First-principles data

r2SCAN predicts that Li2RhIn (F-43m) has a width of the photon-energy interval showing hyperbolic behaviour of 0.00 eV, a C* value in CIELAB colour space of 8, a CIE 1976 lightness (L*) of 84, an a* (+ red, − green) of 0.00, a colour coordinate b* of 8 and a lowest principal plasma energy of 6.22 eV.

r2SCAN+rVV10 gives PtZnSn (Pnma) a width of the photon-energy interval showing hyperbolic behaviour of 0.00 eV, a C* value in CIELAB colour space of 4, a CIE 1976 lightness (L*) of 83, an a* (+ red, − green) of 0.00, a colour coordinate b* of 4 and a lowest principal plasma energy of 5.13 eV.

r2SCAN+rVV10 predicts that Ba3Cd2As4 (C2/m) has a width of the photon-energy interval showing hyperbolic behaviour of 0.02 eV, a C* value in CIELAB colour space of 3, a CIE 1976 lightness (L*) of 69, an a* (+ red, − green) of -3, a colour coordinate b* of 0.00 and a fraction of incident solar radiation absorbed by a flat surface of 66 %.

r2SCAN predicts that AuIn2 (Fm-3m) has a width of the photon-energy interval showing hyperbolic behaviour of 0.00 eV, a C* value in CIELAB colour space of 8, a CIE 1976 lightness (L*) of 88, an a* (+ red, − green) of -5, a colour coordinate b* of -6 and a lowest principal plasma energy of 7.55 eV.

r2SCAN predicts that SrPt2Ge2 (I4/mmm) has a width of the photon-energy interval showing hyperbolic behaviour of 0.00 eV, a C* value in CIELAB colour space of 15, a CIE 1976 lightness (L*) of 73, an a* (+ red, − green) of 0.00, a colour coordinate b* of 15 and a lowest principal plasma energy of 5.13 eV.

r2SCAN gives CaRh2B2 (Fddd) a width of the photon-energy interval showing hyperbolic behaviour of 0.00 eV, a C* value in CIELAB colour space of 5, a CIE 1976 lightness (L*) of 76, an a* (+ red, − green) of -4, a colour coordinate b* of 3 and a lowest principal plasma energy of 1.93 eV.

r2SCAN predicts that CsAu2Zn (R-3m) has a width of the photon-energy interval showing hyperbolic behaviour of 0.94 eV, a C* value in CIELAB colour space of 5, a CIE 1976 lightness (L*) of 83, an a* (+ red, − green) of 0.00, a colour coordinate b* of 5 and a lowest principal plasma energy of 1.45 eV.

r2SCAN gives Pd3Si (R-3c) a width of the photon-energy interval showing hyperbolic behaviour of 0.00 eV, a C* value in CIELAB colour space of 6, a CIE 1976 lightness (L*) of 82, an a* (+ red, − green) of 2, a colour coordinate b* of 6 and a lowest principal plasma energy of 2.09 eV.

r2SCAN gives GaAl2Ge3 (P2/m) a width of the photon-energy interval showing hyperbolic behaviour of 0.00 eV, a C* value in CIELAB colour space of 1, a CIE 1976 lightness (L*) of 95, an a* (+ red, − green) of 0.00, a colour coordinate b* of -1 and a lowest principal plasma energy of 9.10 eV.

r2SCAN+rVV10 gives BaTaTe3 (P63/mmc) a width of the photon-energy interval showing hyperbolic behaviour of 0.00 eV, a C* value in CIELAB colour space of 15, a CIE 1976 lightness (L*) of 64, an a* (+ red, − green) of -2, a colour coordinate b* of 14 and a lowest principal plasma energy of 1.88 eV.

r2SCAN gives Y3Au2 (P4/mbm) a width of the photon-energy interval showing hyperbolic behaviour of 0.00 eV, a CIE 1976 lightness (L*) of 83 and a lowest principal plasma energy of 1.94 eV.

r2SCAN predicts that AuGaAl (F-43m) has a width of the photon-energy interval showing hyperbolic behaviour of 0.00 eV, a C* value in CIELAB colour space of 25, a CIE 1976 lightness (L*) of 68, an a* (+ red, − green) of 22, a colour coordinate b* of -13 and a lowest principal plasma energy of 8.00 eV.

r2SCAN predicts that Ni2GaAl2Ge (P-4m2) has a width of the photon-energy interval showing hyperbolic behaviour of 0.00 eV, a C* value in CIELAB colour space of 12, a CIE 1976 lightness (L*) of 67, an a* (+ red, − green) of 10, a colour coordinate b* of -6 and a lowest principal plasma energy of 6.53 eV.

r2SCAN predicts that Mg5Ga3 (C2/m) has a width of the photon-energy interval showing hyperbolic behaviour of 0.00 eV, a C* value in CIELAB colour space of 0.00, a CIE 1976 lightness (L*) of 91, an a* (+ red, − green) of 0.00, a colour coordinate b* of 0.00 and a lowest principal plasma energy of 5.06 eV.

r2SCAN predicts that BaPb3Sn2 (P-3m1) has a width of the photon-energy interval showing hyperbolic behaviour of 0.00 eV, a C* value in CIELAB colour space of 1, a CIE 1976 lightness (L*) of 87, an a* (+ red, − green) of -1, a colour coordinate b* of -1 and a lowest principal plasma energy of 2.72 eV.

r2SCAN predicts that CaLuNi (Cmcm) has a width of the photon-energy interval showing hyperbolic behaviour of 0.00 eV, a C* value in CIELAB colour space of 8, a CIE 1976 lightness (L*) of 80, an a* (+ red, − green) of -4, a colour coordinate b* of 7 and a lowest principal plasma energy of 2.77 eV.